r²SCAN predicts that I1 K3 Mn1 O3 (P6₃/m) has a crystallographic density Dx of 3.02 g/cm^3, a formation energy with respect to competing phases of -12 meV per atom and an energy of cohesion of 3.83 eV atom⁻¹.
r²SCAN gives Cl2 S1 Sr2 (P6₃mc) a crystallographic density Dx of 3.05 g/cm^3, a formation energy with respect to competing phases of 50 meV per atom and an energy of cohesion of 4.48 eV atom⁻¹.
r²SCAN predicts that Ga4 In3 Ni3 (Im3̄m) has a crystallographic density Dx of 7.99 g/cm^3, a formation energy with respect to competing phases of 78 meV per atom, an energy of cohesion of 3.48 eV atom⁻¹ and a DOS at the Fermi level of 0.25 per eV per atom.
GGA-PBE gives La2Cu2O5 (Pbam) a crystallographic density Dx of 7.04 g/cm^3, a formation energy with respect to competing phases of 49 meV per atom and an energy of cohesion of 5.57 eV atom⁻¹.
GGA-PBE predicts that Al (aluminium) (Fm3̄m) has a crystallographic density Dx of 2.72 g/cm^3, a formation energy with respect to competing phases of 1 meV per atom, an energy of cohesion of 3.43 eV atom⁻¹ and a DOS at the Fermi level of 0.40 per eV per atom. In experiments on it, the density is 2.7 g/cm³ (fcc) and the cohesive energy is 3.39 eV per atom (sublimation energy).
GGA-PBE predicts that Al1 Co2 Nb2 Sb1 (I4̄2d) has a crystallographic density Dx of 7.47 g/cm^3, a formation energy with respect to competing phases of -3 meV per atom and an energy of cohesion of 5.43 eV atom⁻¹.
r²SCAN gives Cr1 O4 Ti1 (I4₁md) a crystallographic density Dx of 4.58 g/cm^3, a formation energy with respect to competing phases of 56 meV per atom, an energy of cohesion of 5.96 eV atom⁻¹ and a DOS at the Fermi level of 0.12 per eV per atom.
r²SCAN predicts that Sr2MnMoO6 (I4/m) has a crystallographic density Dx of 5.52 g/cm^3 and an energy of cohesion of 5.63 eV atom⁻¹. As measured, Sr2MnMoO6 ((NH4)3FeF6 type, Fm-3m) has a density of 5.516 g/cm³ (X-ray density).
r²SCAN gives Si1 Y1 Zn1 (I4₁md) a crystallographic density Dx of 5.15 g/cm^3, a formation energy with respect to competing phases of 14 meV per atom, an energy of cohesion of 4.13 eV atom⁻¹ and a DOS at the Fermi level of 0.38 per eV per atom.
r²SCAN+rVV10 predicts that Cd1 La2 Te4 (I4̄2d) has a crystallographic density Dx of 6.68 g/cm^3, a formation energy with respect to competing phases of 105 meV per atom and an energy of cohesion of 4.22 eV atom⁻¹.
r²SCAN predicts that I1 Na1 Ni1 O6 (P312) has a crystallographic density Dx of 4.62 g/cm^3, a formation energy with respect to competing phases of -7 meV per atom and an energy of cohesion of 3.51 eV atom⁻¹.
r²SCAN predicts that As3 Be3 Sc1 (R3̄) has a crystallographic density Dx of 4.25 g/cm^3 and an energy of cohesion of 4.04 eV atom⁻¹.
r²SCAN+rVV10 predicts that F6 Na1 U1 (R3̄) has a crystallographic density Dx of 5.02 g/cm^3, a formation energy with respect to competing phases of -40 meV per atom and an energy of cohesion of 5.22 eV atom⁻¹.
vdW-DF-cx predicts that Sm2(OH)3F3 (P-6) has a crystallographic density Dx of 5.65 g/cm^3.
r²SCAN gives Cd1 F3 Na1 (P3̄1c) a crystallographic density Dx of 4.31 g/cm^3 and an energy of cohesion of 3.59 eV atom⁻¹.
GGA-PBE predicts that Cs4MgSb2 (R-3m) has a crystallographic density Dx of 3.28 g/cm^3, a formation energy with respect to competing phases of 33 meV per atom and an energy of cohesion of 1.83 eV atom⁻¹.
GGA-PBE predicts that CoPS (cobalt phosphosulphide) (Pca2₁) has a crystallographic density Dx of 5.10 g/cm^3, a formation energy with respect to competing phases of -97 meV per atom and an energy of cohesion of 4.44 eV atom⁻¹. Experimentally, CoPS (pyrite-type derivative) has a density of 5.08 g/cm³ (298 K, tetragonal, X-ray density).
r²SCAN gives Na2Tl3Te3 (I-42m) a crystallographic density Dx of 6.81 g/cm^3, a formation energy with respect to competing phases of 64 meV per atom, an energy of cohesion of 2.47 eV atom⁻¹ and a DOS at the Fermi level of 0.25 per eV per atom.
GGA-PBE gives KCdAs (P4/nmm) a crystallographic density Dx of 4.41 g/cm^3, a formation energy with respect to competing phases of -84 meV per atom and an energy of cohesion of 1.96 eV atom⁻¹.
r²SCAN+U gives O3 Sc1 W1 (R3c) a crystallographic density Dx of 7.71 g/cm^3 and a formation energy with respect to competing phases of 171 meV per atom.
r²SCAN gives CaBe2Ge2-type LaPt₂Ge₂ a crystallographic density Dx of 11.50 g/cm^3, an energy of cohesion of 5.64 eV atom⁻¹ and a DOS at the Fermi level of 0.531 per eV per atom.
GGA-PBE predicts that Ge1 O6 Sr1 Te1 (P312) has a crystallographic density Dx of 5.06 g/cm^3 and an energy of cohesion of 4.72 eV atom⁻¹.
LAK gives Li3AlP2 (Ibam) a crystallographic density Dx of 1.82 g/cm^3 and a formation energy with respect to competing phases of -67 meV per atom. In the lab, Li3AlP2 (orthorhombic) shows a density of 1.866 g/cm³ (X-ray density).
r²SCAN+rVV10 gives Cl2 Nb1 O4 U1 (P1̄) a crystallographic density Dx of 4.99 g/cm^3, a formation energy with respect to competing phases of 44 meV per atom and an energy of cohesion of 6.12 eV atom⁻¹.
r²SCAN+rVV10 gives F3 O4 Ta2 Tl1 (I4/mcm) a crystallographic density Dx of 7.49 g/cm^3, a formation energy with respect to competing phases of 95 meV per atom and an energy of cohesion of 6.27 eV atom⁻¹.
r²SCAN gives Fe2 Mn2 P1 Si1 (P6̄) a crystallographic density Dx of 6.65 g/cm^3, a formation energy with respect to competing phases of -3 meV per atom, an energy of cohesion of 4.43 eV atom⁻¹ and a DOS at the Fermi level of 0.31 per eV per atom.
r²SCAN+D4 gives As1 F6 Sb1 (Pm) a crystallographic density Dx of 3.99 g/cm^3 and a formation energy with respect to competing phases of 9 meV per atom.
r²SCAN gives Ca1 Cl2 Cs2 I2 (I4/mmm) a crystallographic density Dx of 3.63 g/cm^3, a formation energy with respect to competing phases of -23 meV per atom and an energy of cohesion of 3.45 eV atom⁻¹.
r²SCAN gives B1 Co3 Y1 (Pm3̄m) a crystallographic density Dx of 7.41 g/cm^3, a formation energy with respect to competing phases of 149 meV per atom, an energy of cohesion of 5.06 eV atom⁻¹ and a DOS at the Fermi level of 0.51 per eV per atom.
GGA-PBE gives Mn3 S14 (P1̄) a crystallographic density Dx of 2.10 g/cm^3, a formation energy with respect to competing phases of 28 meV per atom, an energy of cohesion of 3.49 eV atom⁻¹ and a DOS at the Fermi level of 0.05 per eV per atom.
r²SCAN+rVV10 predicts that Co3 Cu1 Ni2 (P3̄m1) has a crystallographic density Dx of 9.29 g/cm^3, an energy of cohesion of 4.80 eV atom⁻¹ and a DOS at the Fermi level of 0.81 per eV per atom.
GGA-PBE predicts that NaMnO₂ (sodium manganese(III) oxide) (P2₁/c) has a crystallographic density Dx of 3.90 g/cm^3, a formation energy with respect to competing phases of 32 meV per atom and an energy of cohesion of 4.50 eV atom⁻¹. As measured, NaMnO2 (β, Pmmn) has a density of 4.2 g/cm³.